Simulation summary

At the r²SCAN+rVV10 level, Gd-substituted polar orthorhombic HfO2 with Gd on 6.25% of cation sites and 1.56% of the O sites vacant to compensate it ((111) film, equibiaxial strain +1%, one SQS realization, cell contents Hf30Gd2O63) (remark: not checked against measurements; 4f levels left out) shows a theoretical band gap (counting any defect levels) of 3.8 eV.

At the HSE06 on r²SCAN+rVV10 geometries level, anatase TiO2:Ga,P (1 Ga and 1 P at Ti sites, 16-formula-unit cell) (most stable of the configurations tested, unstressed, P1 space group) (remark: not checked against measurements) shows a theoretical band gap of 3.7 eV.

At the r²SCAN+rVV10 level, the 180° domain wall on (010) in polar orthorhombic (Pca21) ZrO2 (with the tetragonal pattern reversed and the polar layers in register, which is locally Pbca, at +2% biaxial strain across the polar axis) (remark: not checked against measurements) shows a theoretical band gap (of a single domain, on the supercell's k-mesh) of 4.4 eV, a theoretical band gap (with the walls, on the supercell's k-mesh) of 4.2 eV, a valence-band offset relative to a single domain of -0.01 eV and a change in conduction band minimum from the single-domain value of -0.17 eV.

According to PBEsol, monoclinic (P21/c) ZrO2 with Bi on 6.25% of the cation sites and compensating vacancies on 1.56% of the O sites (stress-free, one quasi-random Zr30Bi2O63 cell) (remark: not checked against measurements) has a theoretical band gap (counting any defect levels) of 2.4 eV.

At the LDA level, Sn-doped rutile TiO2 (1 Sn replacing Ti in 8 formula units) ((001) film at -2% biaxial strain, space group Immm) (remark: not checked against measurements; functionals give different space groups) shows a theoretical band gap of 1.9 eV.

According to HSE06 on r²SCAN+rVV10 geometries, w-AlN with 16.7% La on the cation sublattice, ordered as complete columns parallel to c (supercell of Al40La8N48, σ_ij = 0 for all components) (remark: this method missed its lab check) has a theoretical band gap (counting any defect levels) of 3.7 eV.

At the HSE06 on r²SCAN+rVV10 geometries level, wurtzite Al0.83Sc0.17N with compensating vacancies on 2.08% of the cation sites and compensating vacancies on 2.08% of the N sites (stress-free, one quasi-random Al39Sc8N47 cell) (remark: this method missed its lab check) shows a theoretical band gap (counting any defect levels) of 2.1 eV.

At the HSE06 on r²SCAN+rVV10 geometries level, B:ZrO2 in the antipolar Pbca phase, 6.25 cation% B, with compensating V_O on 1.56% of O sites (zero stress, one Zr30B2O63 special quasirandom structure (SQS)) (remark: not checked against measurements) shows a theoretical band gap (counting any defect levels) of 5.1 eV.

According to r²SCAN+rVV10, zinc-blende-type Al0.83Sc0.17N alloyed with In at a cation fraction of 8.33% (zero stress, one Al36Sc8In4N48 special quasirandom structure (SQS)) (remark: the same calculation in HSE06 missed its lab check) has a theoretical band gap (counting any defect levels) of 3.5 eV.

According to HSE06 on r²SCAN+rVV10 geometries, the P21/c monoclinic phase of ZrO2 with Ba dopants at 3.12% of cation sites and charge-neutralizing O vacancies at 1.56% of sites (Zr31BaO63 SQS supercell, one configuration, matched to the polar phase's (001) plane at +1% biaxial strain, own lowest-energy orientation) (remark: not checked against measurements) has a theoretical band gap (counting any defect levels) of 5.3 eV.

According to HSE06 on r²SCAN+rVV10 geometries, zinc-blende-type AlN alloyed with Sc at a cation fraction of 58.3% (zero stress, one Sc28Al20N48 special quasirandom structure (SQS)) (remark: this method missed its lab check) has a theoretical band gap (counting any defect levels) of 3.8 eV.

At the HSE06 on r²SCAN+rVV10 geometries level, monoclinic (P21/c) ZrO2 with Si on 6.25% of the cation sites and uncompensated vacancies on 1.56% of the O sites (stress-free, one quasi-random Zr30Si2O63 cell) (remark: not checked against measurements) shows a theoretical band gap (counting any defect levels) of 3.4 eV.